Q: What does DFT (LDA) give for the (110) surface of Mn2IrSi (space group F-43m) (4.1 Å film)?
A: The net magnetic moment μ is 1.90 Bohr magnetons per atom.

Task: estimate the hybrid DFT (HSE06) result for the RuW2Se4(1 0 0) surface (space group #2) (13.1 Å film).
Answer: mean nearest-neighbour distance 2.497 Å, geometric slab thickness excluding atomic radii 11.66 Å and minimum distance between any two atoms 2.471 Å

Q: What does hybrid DFT (HSE06) give for a (100)-cut slab of CuAuZr (about 8 Å thick, with Ti for the outermost Au)?
A: The calculated energy band gap is 0.00 eV.

Task: estimate the AM05 result for Rb2TeBr4I2 (space group #87).
Answer: hole effective mass (harmonic mean over directions) 1.270 mₑ

Q: What does hybrid DFT (HSE06) give for a (110)-cut slab of Nb2Hf3C3N2 (about 9 Å thick (on the ordered crystal's own axes))?
A: The density of states within about 0.2 eV of the Fermi energy is 0.206 states/eV per atom.

Task: estimate the DFT (r2SCAN) result for I substituting for Se (site 2 of 2) in Zn4SSeTe2 (space group R3m) (1 in 6).
Answer: substitutional energy 2.02 eV

Q: What does BEEF-vdW give for Y6As2Sb3Bi (space group P-1)?
A: The density of states within about 0.4 eV of the Fermi energy is 0.153 states/eV per atom.

Q: What does HSEsol give for the (010) surface of TiMo3 (space group Cmmm) (6.7 Å film)?
A: The density of states within about 0.2 eV of the Fermi energy is 1.003 states/eV per atom.

Task: estimate the r2SCAN+SOC result for the La3N2S(11-20) surface (space group #164) (3.8 Å film).
Answer: density of states within about 0.2 eV of the Fermi energy 0.627 states/eV per atom

Q: What does HISS give for a Co dopant on a Ni site (CoNi) (site 3 of 3) in Ni7Cr (space group #187) (1 in 21)?
A: The density of states within about 0.4 eV of the Fermi energy is 0.270 states/eV per atom, the near-EF spin polarization is 6.60 % and the maximum site-projected spin moment is 3.500 μB.

Task: estimate the hybrid DFT (HSE06) result for the CoCuK2H6(11-20) surface (space group #164) (8.3 Å film).
Answer: E_vac − E_CBM 1.93 eV

Q: What does DFT (r2SCAN) give for the (100) surface of Zr3GeO (space group Cmcm) (7.0 Å film)?
A: The density of states within about 0.2 eV of the Fermi energy is 0.636 states/eV per atom.